Simulation summary

Q: What does r2SCAN+rVV10 give for KYTiSnO6 (P21/c)?
A: The ΔH_f is -2.93 eV/atom.

Task: estimate the r2SCAN+rVV10 result for orthorhombic HfMoCo2Si2 (Pmc2_1, #26).
Answer: D_calc 9.45 g/cc, energy relative to competing phases -22 meV/atom, cohesive energy per atom 6.04 eV/atom and total density of states (TDOS) at E_F 0.08 per eV per atom

Q: What does HSE06 with spin-orbit coupling give for monoclinic Bi4MgS7 (Cm, #8)?
A: The computed band gap is 0.93 eV.

Task: estimate the r2SCAN result for monoclinic Y4MgS7 (C2/m, #12).
Answer: average volume per atom 22.4 Å³ per atom